Computed values

[r2SCAN+rVV10] NF3 on Mo(110) precovered with 0.5 ML O in threefold hollow sites, (2×1) cell, non-dissociative adsorption, θ = 0.89 nm⁻² (remark: at best metastable, as a reacted form is lower in r2SCAN+rVV10): shortest bond from adsorbate N to surface Mo = 2.86 Å, largest change in F-N bond length on adsorption = -0.018 Å